DFT results

[harmonic transition-state theory on rev-vdW-DF2] the reaction ring-C6* → chain-C6* on Si-terminated MnP-type RhSi(011) (axes b < a < c), chain-C6: a chain of bare carbon atoms, ring-C6: a ring of bare carbon atoms (remark: this method missed its lab check on barriers): log10(k1/s⁻¹), forward step, T = 200 °C = 6.6, log10(k1/s⁻¹), forward step, T = 300 °C = 7.8, log10(k1/s⁻¹), forward step, T = 400 °C = 8.7, log10 of the reverse rate constant in s⁻¹ at 300 °C = 1.3
[CCSD(T)//ωB97X-D3(BJ)] gas-phase dissociative electron attachment e⁻ + HNEtMe → NHEt⁻ + CH3, parent molecule: ethylmethylamine (remark: not checked against measurements): thermodynamic threshold (T = 0 K) = 2.82 eV
[LDA] charge-compensated Sc-doped tetragonal HfO2 (P42/nmc) with Sc on 6.25% of cation sites and vacancies on 1.56% of O sites, stress-free, one quasi-random Hf30Sc2O63 cell (remark: the same calculation in r2SCAN+rVV10 missed its lab check): energy relative to the polar orthorhombic Pca2_1 phase = 43.5 meV per formula unit
[r2SCAN-D4/SMD//B3LYP-D4] neutral aqueous hydrolysis of SiH3–GeH3 (a cluster mimicking SiGe) at the Si–Ge bond, 3 further explicit waters, in pure water, direct path with no adduct (remark: this method missed its lab check): ΔG(separated reactants → reactant complex) at 25 °C = 21.0 kJ/mol, Gibbs energy of the first transition state relative to the separated reactants (Si-O forms, Si-Ge breaks and 2 H transfers, 25 °C) = 96.5 kJ/mol, intermediate free energy referenced to the free reactants (bond broken, entering group bonded to the centre, 25 °C) = 84.9 kJ/mol, Gibbs free energy of the product complex relative to the separated reactants at 25 °C = -38.1 kJ/mol
[r2SCAN on r2SCAN+rVV10 geometries] bare cubic TaN(100), distorted, surface Ta atom (bonded to 5 N, and to Si of the adsorbate; 0.5 Å below the adsorbate-free surface's top heavy atom; one of 2 alike) beside reacted Si2H6 (split into 2 × SiH3 (on Ta)), coverage 0.65 per nm² (remark: the thin slab distorts; the surface is metastable, as it has a lower form; other products may be lower): ground-state partial charge on Ta from Bader analysis = 1.66 e, Bader charge of Ta with the core hole (hole charge included) = 1.12 e, range of initial-state Ta 4f7/2 core-level shifts among like atoms (max − min) = 0.16 eV
[HSE06 on r2SCAN geometries] non-crystalline In–Ga–Zn oxide with [In]:[Ga]:[Zn] = 2:1:2, Zn atom (bonded to 4 O at 1.90 to 2.08 Å) (the lower in coupling of 2 such), defect-free, quenched sample 4 (remark: such values missed their lab check; a learned potential made the glass; the sign means little, as η is near 1): QCC C_Q for Zn-67 = -26.2 MHz
[r²SCAN] non-crystalline In–Ga–Zn oxide with [In]:[Ga]:[Zn] = 1:3:2, O atom (bonded to 1 Ga and 3 Zn; to 1 Ga and 2 Zn without the defect; 3.37 Å from the defect) at an O vacancy holding one H (charge -1; as H on metal; the missing O was bonded to 1 Ga and 3 Zn; nearest metals Ga at 1.6 Å, Zn at 1.6 Å, Ga at 2.0 Å, Ga at 3.2 Å and Ga at 3.3 Å) (remark: such values missed their lab check; a learned potential made the glass; it may ionize in a larger cell; metals trap two of the electrons, and in HSE06 such forms are almost never as stable as charge +1): ¹⁷O C_Q = -4.07 MHz, EFG tensor asymmetry = 0.36
[ωB97M-V//ωB97X-D3(BJ)] gaseous Sb(OEt)2⁻, anion of: diethoxoantimony: spin multiplicity of the ground state = 1